We ran SevenNet-0 (machine-learned potential) on tetragonal AgCdSeF (space group P4/nmm) and found that its elastic constant C11 is 82.98 GPa, its elastic constant C12 is 86.15 GPa, its elastic constant C13 is 44.34 GPa, its elastic constant C33 is 84.99 GPa and its elastic constant C44 is -62.78 GPa.

We ran DFT-LDA on HfTi2S4Se2 (space group P-3m1) and found that its density of states within about 0.2 eV of the Fermi level is 0.235 states/eV per atom.